DFT results

RPBE on rescaled r²SCAN geometries predicts that cleavage through a sheet of S on N sites in the (10-10) plane of TaN (P-6m2) (WC-type structure, 2.95 S per nm² or 1 per 4 primitive cells of the plane, neutral cell, cut between atomic planes 1.70 Å apart, with N outermost on one side and Ta on the other) (remark: not checked against measurements; may be of another magnetic state; the clean faces are a reconstruction, which may need heat to form) has a relaxed ΔW$_{sep}$ per S atom (bulk-to-surface E$_{seg}$, negative if embrittling) of -3.29 eV, a relative shift of the relaxed separation work from the pure-crystal value of -52.4 % and a relaxed cleavage energy (sum over both faces) of 1.388 J/m^2.